Calculated properties

We ran PBEsol + Landauer transport on N at the Σ3 (112)[1-10] symmetric tilt grain boundary in fcc Rh (interstitial, 5.65 solute atoms per nm²) (remark: the same calculation in r2SCAN missed its lab check on pure metals' clean boundaries; the solute changed the boundary's structure; may not be converged) and found that its solute contribution to the specific grain boundary resistance is 0.063 fΩ m², its RA is 0.449 fΩ m², its 1 − T̄ (T̄ = mean electron transmission probability) is 50.7 % and its ballistic Landauer conductance per unit area is 1.131 ×10¹⁵ S/m².
When O at the Σ17 (410)[001] symmetric tilt grain boundary in fcc Cu (interstitial segregant, 1.26 atoms/nm² of boundary) is calculated with r2SCAN + Landauer transport (remark: this method missed its lab check on pure metals' clean boundaries; may not be converged), the solute contribution to the specific grain boundary resistance is 0.138 fΩ m², the RA is 0.267 fΩ m², the 1 − T̄ (T̄ = mean electron transmission probability) is 23.2 % and the ballistic Landauer conductance per unit area is 0.8711 ×10¹⁵ S/m².
When Cl occupying Al sites at a symmetric tilt boundary in CsCl-type NiAl (Σ = 5, boundary plane (310), tilt axis [001]) (3.86 solute atoms per nm²) is calculated with PBEsol + Landauer transport (remark: the same calculation in r2SCAN missed its lab check on pure metals' clean boundaries; the solute changed the boundary's structure; may not be converged), the solute contribution to the specific grain boundary resistance is 0.861 fΩ m², the RA is 1.42 fΩ m², the 1 − T̄ (T̄ = mean electron transmission probability) is 58.7 % and the ballistic Landauer conductance per unit area is 0.4146 ×10¹⁵ S/m².
We ran PBEsol + Landauer transport on Al at the grain boundary of a Σ7 (321)[-111] symmetric tilt bicrystal of bcc Mo (Mo-site substitution, solute areal density 1.08 nm⁻²) (remark: the same calculation in r2SCAN missed its lab check on pure metals' clean boundaries; may not be converged) and found that its solute contribution to the specific grain boundary resistance is 0.099 fΩ m², its RA is 0.838 fΩ m², its 1 − T̄ (T̄ = mean electron transmission probability) is 50.8 % and its ballistic Landauer conductance per unit area is 0.6063 ×10¹⁵ S/m².
When O at the [0001]-tilt Σ7 (21-30) symmetric grain boundary in hcp Ru (interstitial segregant, 3.28 atoms/nm² of boundary) is calculated with PBEsol + Landauer transport (remark: the same calculation in r2SCAN missed its lab check on pure metals' clean boundaries), the solute contribution to the specific grain boundary resistance is 0.154 fΩ m², the RA is 0.734 fΩ m², the 1 − T̄ (T̄ = mean electron transmission probability) is 51.7 % and the ballistic Landauer conductance per unit area is 0.7042 ×10¹⁵ S/m².
We ran r2SCAN + Landauer transport on Mg_Ru at the Σ5(310)[001] STGB in RuAl (CsCl structure) (areal solute density 1.18 atoms/nm²) (remark: this method missed its lab check on pure metals' clean boundaries; may not be converged) and found that its solute contribution to the specific grain boundary resistance is -0.17 fΩ m², its RA is 2.22 fΩ m², its 1 − T̄ (T̄ = mean electron transmission probability) is 74.4 % and its ballistic Landauer conductance per unit area is 0.3350 ×10¹⁵ S/m².
When C segregated to the Σ11 (113)[1-10] symmetric tilt GB in face-centred cubic Ir (interstitial segregant, 2.72 atoms/nm² of boundary) is calculated with LAK + Landauer transport (remark: the same calculation in r2SCAN missed its lab check on pure metals' clean boundaries), the solute contribution to the specific grain boundary resistance is 0.062 fΩ m², the RA is 0.363 fΩ m², the 1 − T̄ (T̄ = mean electron transmission probability) is 42.1 % and the ballistic Landauer conductance per unit area is 1.160 ×10¹⁵ S/m².